Calculations on a single Cu atom adsorbed on the Ir(111) surface at 1/4 ML C coverage with r2SCAN+rVV10 (remark: the added element's arrangement is assumed) yield a d_min(adatom–Ir) at the saddle point of the lowest-energy hopping path of 2.44 angstrom, an adatom z coordinate at the saddle point of the easiest hop, with the clean surface's topmost atom at z = 0 of 0.87 angstrom, a Bader charge in the transition state (TS) of the easiest hop of 0.44 e and an absolute value of the Hirshfeld-projected spin moment on the adatom, easiest-hop TS of 0.00 Bohr magnetons.